First-principles data

With B2GP-PLYP-D3(BJ)//ωB97X-D3(BJ), we obtain for the gas-phase dissociative electron attachment e⁻ + Zr(OMe)4 → Zr(OMe)3⁻ + OCH3 (remark: not checked against measurements) a 0 K thermochemical threshold energy of 4.61 eV. Calculations on the gas-phase ion-pair formation e⁻ + ZnCpEt → ZnEt⁺ + Cp⁻ + e⁻ with B2GP-PLYP-D3(BJ)//ωB97X-D3(BJ) (remark: not checked against measurements) yield a 0 K thermochemical threshold energy of 8.15 eV. With B2GP-PLYP-D3(BJ)//ωB97X-D3(BJ), we obtain for the gas-phase electron-impact dissociative ionization HNiPr2 + e⁻ → H⁺ + (CH3)2CHNHCH(CH2)CH3 + 2e⁻ (parent molecule: diisopropylamine) (remark: this method's mean absolute error is over its lab check's limit) a 0 K thermochemical threshold energy of 17.80 eV. With B2GP-PLYP-D3(BJ)//ωB97X-D3(BJ), we obtain for the gas-phase dissociative electron attachment e⁻ + MoCpCl2 → MoCpCl⁻ + Cl (remark: not checked against measurements) a 0 K thermochemical threshold energy of 2.79 eV. With ωB97M-V//ωB97X-D3(BJ), we obtain for the gas-phase dissociative ionization e⁻ + Ga(Me-amd) → Ga⁺ + Me-amd + 2 e⁻ (Me-amd: N,N'-dimethylacetamidinato) (remark: not checked against measurements) a 0 K thermochemical threshold energy of 9.52 eV. With B2GP-PLYP-D3(BJ)//ωB97X-D3(BJ), we obtain for the gas-phase dissociative ionization e⁻ + Rh(PMe3) → Rh⁺ + PMe3 + 2 e⁻ (remark: not checked against measurements; an atom's spin-orbit lowering may be too small) a 0 K thermochemical threshold energy of 9.83 eV. Calculations on the gas-phase dissociative electron attachment e⁻ + HfCpBr → HfBr⁻ + Cp with PBE0-D3(BJ)//ωB97X-D3(BJ) (remark: not checked against measurements; a ground state's spin is unsure) yield a 0 K thermochemical threshold energy of 4.04 eV. Calculations on the RuBr + O⁻ channel of DEA to gaseous RuOBr with CCSD(T)//ωB97X-D3(BJ) (remark: not checked against measurements; some of this molecule's thresholds have a large triples correction; a ground state's spin is unsure) yield a 0 K thermochemical threshold energy of 3.36 eV. Calculations on the SbHF + H⁻ channel of DEA to gaseous SbH2F with PBE0-D3(BJ)//ωB97X-D3(BJ) (remark: not checked against measurements) yield a 0 K thermochemical threshold energy of 2.07 eV. Calculations on the gas-phase ion-pair formation e⁻ + c-C4H8 → C4H7⁺ (SMILES [CH]1CCC1) + H⁻ + e⁻ (parent molecule: cyclobutane) with PBE0-D3(BJ)//ωB97X-D3(BJ) (remark: not checked against measurements) yield a 0 K thermochemical threshold energy of 10.42 eV. With ωB97M-V//ωB97X-D3(BJ), we obtain for the gas-phase electron-impact dissociative ionization WI5 + e⁻ → I⁺ + WI4 + 2e⁻ (remark: not checked against measurements; includes a large, rough spin-orbit shift) a 0 K thermochemical threshold energy of 11.26 eV. With PBE0-D3(BJ)//ωB97X-D3(BJ), we obtain for the gas-phase dissociative ionization e⁻ + InMe2(SiMe3) → InMe2⁺ + SiMe3 + 2 e⁻ (remark: not checked against measurements) a 0 K thermochemical threshold energy of 8.36 eV. With CCSD(T)//ωB97X-D3(BJ), we obtain for gas-phase InH2⁺ production via e⁻ + InH2(NH2) → InH2⁺ + NH2 + 2e⁻ (remark: not checked against measurements) a 0 K thermochemical threshold energy of 10.00 eV. With CCSD(T)//ωB97X-D3(BJ), we obtain for the CH3CH2CF2 + F⁻ channel of DEA to gaseous CF3CH2CH3 (parent molecule: 1,1,1-trifluoropropane) (remark: not checked against measurements) a 0 K thermochemical threshold energy of 2.12 eV. Calculations on the gas-phase dissociative electron attachment e⁻ + Zr(iPr)Cl3 → Zr(iPr)Cl2⁻ (rearranged) + Cl with B2GP-PLYP-D3(BJ)//ωB97X-D3(BJ) (remark: not checked against measurements; a ground state's spin is unsure) yield a 0 K thermochemical threshold energy of 4.29 eV. Calculations on the gas-phase dissociative ionization e⁻ + AlF3(C2H4) → AlF3 + C2H4⁺ + 2 e⁻ with B2GP-PLYP-D3(BJ)//ωB97X-D3(BJ) (remark: not checked against measurements) yield a 0 K thermochemical threshold energy of 10.95 eV.